Calculated properties

| crystal | symmetry | method | remark | mixing energy relative to ZrGeS3Se and ZrPbS3Se in the Cmc21 structure [meV/atom] |
|---|---|---|---|---|
| PbZr2GeS6Se2 | No. 8 | HSE06+D3(BJ) | doubtful: the cell and its end members may not have kept one structure | 15.49 |